Compound	Symmetry	System	observed	Theory	Remark	Mean electron effective mass [m_e]
HfS8Zr3	P1, #1	-	-	r2SCAN meta-GGA	-	0.68
GeInO7ScSi	P1, #1	-	-	revPBE	-	0.45
BaSrTi2O6	P4/mmm	-	-	GGA-PBEsol	-	0.56
AlNbO4	P-4m2, #115	-	-	optB88-vdW	doubtful	0.74
MoS2	-	sheet, +2.4% biaxial strain in its plane	-	DFT-LDA	-	0.39
TiSn3S8	-	sheet	-	GGA-PBEsol	-	0.42
Al5As2P3	R3m, #160	-	-	GGA-PBE	-	0.33
S2SeZn3	P3m1, #156	(0001) plane strained biaxially by +1.5%	-	GGA-PBE	-	0.14
1:2 ordered perovskite Ba3MgNb2O9	-	uniaxial [0001] strain of -1.2%	-	r2SCAN+rVV10	-	0.77
C2SiZr	P63mc, #186	-	-	TPSS	-	0.23
zinc-blende BrCu	-	(111) plane strained biaxially by +2%	unstrained BrCu (zinc blende, F-43m): electron mass = 0.21 m_e	GFN1-xTB (tight binding)	-	0.33
C6Si5Sn	P3m1, #156	-	-	GFN1-xTB (tight binding)	-	0.83
BaNa2S2	P-3m1, #164	same cell size and shape as BaAg2S2	-	GGA-PBE	-	0.65
HfO6Pb2Ti	Pmm2, #25	-	-	GGA-PBE	doubtful	1.18
MoSeTe	P-6m2, #187	-	-	rev-vdW-DF2	-	0.71
CO8Si2Sn	C2, #5	at 6 GPa	-	DFT-LDA	-	0.58
Al2GaN3	P3m1, #156	-	-	PBE+D3	-	0.25
ThO2	Fm-3m	+2% biaxial strain in the (001) plane, other dimensions held	-	r2SCAN meta-GGA	doubtful	1.61
C4Si3Ti	R3m, #160	-	-	GFN1-xTB (tight binding)	-	2.20
BiGe2SbTe5	P3m1, #156	-	-	SCAN	-	0.10
In3GaSe4	-	sheet, +4.8% uniaxial strain in its plane, at right angles to a shortest lattice vector	-	MS2	-	0.18
Al3InP4	Pm, #6	at 1 GPa	-	GGA-PBEsol	-	0.31
N2O3Zr3	Cmc21, #36	(001) plane strained biaxially by -2.25%	-	AM05	-	1.06
Cl6Cs2CuSc	P-3m1, #164	-	-	GGA-PBEsol	-	1.51